Simulation summary

SiHOC(CF3)(CHC(CF3)(O)) on Ru(0001) was studied in rev-vdW-DF2, where its shortest bond from adsorbate O to surface Ru equals 2.18 Å, its shortest bond from adsorbate C to surface Ru equals 2.11 Å, its shortest bond from adsorbate Si to surface Ru equals 2.33 Å, its longest O-C bond length within the adsorbate equals 1.40 Å, its longest C-C bond length within the adsorbate equals 1.53 Å and its O-Si bond length within the adsorbate equals 1.68 Å.